Formula, Symmetry, Case, Theory, Result
hexagonal trilithium phosphide, -, "germanium substitutional on phosphorus (Ge_{P}), biaxial ε∥ = +2% on (0001), 25% Ge", LDA, computed occupied-unoccupied gap 0.000 eV
Hf2TiSnO8, P2, -, MACE-MPA-0 (machine-learned potential), S-wave velocity of the polycrystalline material 2.651 km/s; elastic Debye temperature θD 373.0 K
IrPt, R-3m, "neutral platinum on the iridium site (Pt_{Ir}), 32 atoms/cell", GGA-PBEsol, density of electronic states g(E) within roughly 0.4 eV on either side of the Fermi level 1.296 states/eV per atom
vanadium oxymonochloride, -, "sulfur substitutional on chlorine (S_{Cl}) in a sheet, dopant: S, 25%", HSE, total spin moment per cell 7 μ_B; largest local magnetic moment (spin contribution) 1.844 μ_B